Crystal	Case	Method	Remark	Result
gas-phase reaction SeMe → Se + Me	-	CCSD(T)//PBE0-D3(BJ)	-	DH_298 (bond dissociation enthalpy) 257.7 kJ/mol
gas-phase reaction Zr(NH2)2(NMe2)2 → Zr(NH2)2(NMe2) + NMe2	-	ωB97M-V//PBE0-D3(BJ)	not checked against measurements	DH_298 (bond dissociation enthalpy) 362.6 kJ/mol; Gibbs energy change on reaction at 298 K and 1 bar 309 kJ/mol; Gibbs energy change on reaction at 500 K and 1 bar 272 kJ/mol; Gibbs energy change on reaction at 700 K and 1 bar 235 kJ/mol
the gas-phase reaction TaCl4(NiPr2) → TaCl4 + NiPr2	-	PBE0-D3(BJ)	not checked against measurements	DH_298 (bond dissociation enthalpy) 298.1 kJ/mol; entropy of reaction at 298 K and 1 bar 201 J/(mol K)
the gas-phase reaction Mo(CO)5(CNMe) → Mo(CO)4(CNMe) + CO	CNMe: methyl isocyanide	ωB97M-V//PBE0-D3(BJ)	this method missed its lab check	DH_298 (bond dissociation enthalpy) 154.0 kJ/mol; Gibbs energy change on reaction at 298 K and 1 bar 101 kJ/mol; Gibbs energy change on reaction at 500 K and 1 bar 64 kJ/mol; Gibbs energy change on reaction at 700 K and 1 bar 27 kJ/mol
gas-phase reaction ZrF4(SMe2) → ZrF4 + Me2S	-	PBE0-D3(BJ)	not checked against measurements	DH_298 (bond dissociation enthalpy) 67.9 kJ/mol; entropy of reaction at 298 K and 1 bar 141 J/(mol K)
gas-phase reaction Cr(C2H4)(CO)5 → Cr(CO)5 + C2H4	-	ωB97M(2)//PBE0-D3(BJ)	this method missed its lab check	DH_298 (bond dissociation enthalpy) 138.0 kJ/mol
gas-phase reaction SiI → Si + I	-	PBE0-D3(BJ)	-	DH_298 (bond dissociation enthalpy) 305.8 kJ/mol; entropy of reaction at 298 K and 1 bar 95 J/(mol K)
the gas-phase reaction Cr(C2Me2)(CO)5 → Cr(C2Me2)(CO)4 + CO	C2Me2: 2-butyne	CCSD(T)//PBE0-D3(BJ)	the program warned about an electronic state	DH_298 (bond dissociation enthalpy) 64.1 kJ/mol
the gas-phase reaction Mo(NtBu)2(Me-amd)2 → Mo(NtBu)2(Me-amd) + Me-amd	Me-amd: N,N'-dimethylacetamidinato	PBE0-D3(BJ)	not checked against measurements	DH_298 (bond dissociation enthalpy) 269.5 kJ/mol; entropy of reaction at 298 K and 1 bar 220 J/(mol K)
gas-phase reaction WCl(NMe2)5 → W(NMe2)5 + Cl	-	PBE0-D3(BJ)	the functionals disagree widely	DH_298 (bond dissociation enthalpy) 342.0 kJ/mol; entropy of reaction at 298 K and 1 bar 138 J/(mol K)
gas-phase reaction YH3 → YH2 + H	-	CCSD(T)//PBE0-D3(BJ)	not checked against measurements	DH_298 (bond dissociation enthalpy) 305.0 kJ/mol
gas-phase reaction Ti(CF3)(NMe2)3 → Ti(NMe2)3 + CF3	-	r2SCAN-D4//PBE0-D3(BJ)	-	DH_298 (bond dissociation enthalpy) 299.8 kJ/mol
gas-phase reaction PbH3 → PbH2 + H	-	ωB97M-V//PBE0-D3(BJ)	-	DH_298 (bond dissociation enthalpy) 138.0 kJ/mol; Gibbs energy change on reaction at 298 K and 1 bar 107 kJ/mol; Gibbs energy change on reaction at 500 K and 1 bar 86 kJ/mol; Gibbs energy change on reaction at 700 K and 1 bar 64 kJ/mol
gas-phase reaction YCp3(NMe3) → YCp3 + NMe3	-	PBE0-D3(BJ)	not checked against measurements	DH_298 (bond dissociation enthalpy) 52.3 kJ/mol; entropy of reaction at 298 K and 1 bar 174 J/(mol K)
gas-phase reaction TaCl4(dmp) → TaCl4 + dmp	dmp: 3-dimethylaminopropyl	ωB97M-V//PBE0-D3(BJ)	not checked against measurements	DH_298 (bond dissociation enthalpy) 303.3 kJ/mol; Gibbs energy change on reaction at 298 K and 1 bar 232 kJ/mol; Gibbs energy change on reaction at 500 K and 1 bar 185 kJ/mol; Gibbs energy change on reaction at 700 K and 1 bar 138 kJ/mol
gas-phase reaction Ti(OMe)4(SMe2) → Ti(OMe)4 + Me2S	-	PBE0-D3(BJ)	not checked against measurements	DH_298 (bond dissociation enthalpy) 31.1 kJ/mol; entropy of reaction at 298 K and 1 bar 169 J/(mol K)
gas-phase reaction B(SiH3)3 → B(SiH3)2 + SiH3	-	ωB97M-V//PBE0-D3(BJ)	not checked against measurements	DH_298 (bond dissociation enthalpy) 343.9 kJ/mol; Gibbs energy change on reaction at 298 K and 1 bar 298 kJ/mol; Gibbs energy change on reaction at 500 K and 1 bar 266 kJ/mol; Gibbs energy change on reaction at 700 K and 1 bar 235 kJ/mol
gas-phase reaction TaBr2 → TaBr + Br	-	CCSD(T)//PBE0-D3(BJ)	a ground state's spin is unsure; spin-orbit coupling is treated only roughly	DH_298 (bond dissociation enthalpy) 453.3 kJ/mol
gas-phase reaction TiF4(NCMe) → TiF4 + MeCN	NCMe: acetonitrile	r2SCAN-D4//PBE0-D3(BJ)	not checked against measurements	DH_298 (bond dissociation enthalpy) 49.2 kJ/mol
the gas-phase reaction Ti(OMe)4(py) → Ti(OMe)4 + pyridine	py: pyridine	r2SCAN-D4//PBE0-D3(BJ)	not checked against measurements	DH_298 (bond dissociation enthalpy) 52.2 kJ/mol
the gas-phase reaction WF5(OH) → WF5 + OH	-	PBE0-D3(BJ)	not checked against measurements	DH_298 (bond dissociation enthalpy) 394.8 kJ/mol; entropy of reaction at 298 K and 1 bar 166 J/(mol K)
gas-phase reaction Pd(PF3)2 → Pd(PF3) + PF3	-	ωB97M-V//PBE0-D3(BJ)	not checked against measurements	DH_298 (bond dissociation enthalpy) 111.1 kJ/mol; Gibbs energy change on reaction at 298 K and 1 bar 69 kJ/mol; Gibbs energy change on reaction at 500 K and 1 bar 38 kJ/mol; Gibbs energy change on reaction at 700 K and 1 bar 7 kJ/mol
the gas-phase reaction Ti(NCO)4 → Ti(NCO)3 + NCO	-	ωB97M(2)//PBE0-D3(BJ)	not checked against measurements	DH_298 (bond dissociation enthalpy) 404.6 kJ/mol
gas-phase reaction La(iPr-fmd)3 → La(iPr-fmd)2 + iPr-fmd	iPr-fmd: N,N'-diisopropylformamidinato	r2SCAN-D4//PBE0-D3(BJ)	not checked against measurements	DH_298 (bond dissociation enthalpy) 449.4 kJ/mol
gas-phase reaction WOCl4(CO) → WOCl4 + CO	-	PBE0-D3(BJ)	this method missed its lab check	DH_298 (bond dissociation enthalpy) 28.3 kJ/mol; entropy of reaction at 298 K and 1 bar 140 J/(mol K)
gas-phase reaction MoPhF5 → MoF5 + Ph	-	PBE0-D3(BJ)	not checked against measurements	DH_298 (bond dissociation enthalpy) 138.0 kJ/mol; entropy of reaction at 298 K and 1 bar 190 J/(mol K)
gas-phase reaction Co(acac)(C4H6) → Co(C4H6) + acac	C4H6: butadiene, acac: acetylacetonato	r2SCAN-D4//PBE0-D3(BJ)	not checked against measurements; a ground state's spin is unsure	DH_298 (bond dissociation enthalpy) 436.9 kJ/mol
gas-phase reaction SbMe2(OH) → SbMe2 + OH	-	ωB97M(2)//PBE0-D3(BJ)	not checked against measurements	DH_298 (bond dissociation enthalpy) 353.2 kJ/mol
gas-phase reaction Ir(C5Me5)(CO)2 → Ir(C5Me5)(CO) + CO	-	r2SCAN-D4//PBE0-D3(BJ)	not checked against measurements; a ground state's spin is unsure	DH_298 (bond dissociation enthalpy) 290.0 kJ/mol
gas-phase reaction HfH4 → HfH3 + H	-	PBE0-D3(BJ)	not checked against measurements	DH_298 (bond dissociation enthalpy) 318.0 kJ/mol; entropy of reaction at 298 K and 1 bar 125 J/(mol K)
gas-phase reaction TiCl4(SMe2) → TiCl4 + Me2S	-	CCSD(T)//PBE0-D3(BJ)	not checked against measurements	DH_298 (bond dissociation enthalpy) 50.4 kJ/mol
gas-phase reaction Ag(thd) → Ag + thd	thd: 2,2,6,6-tetramethyl-3,5-heptanedionato	ωB97M(2)//PBE0-D3(BJ)	not checked against measurements	DH_298 (bond dissociation enthalpy) 246.7 kJ/mol